monoclinic In5GaSe3S3 [Cm, monoclinic] by rev-vdW-DF2 → orientationally averaged effective hole mass (harmonic average) 0.239 m_0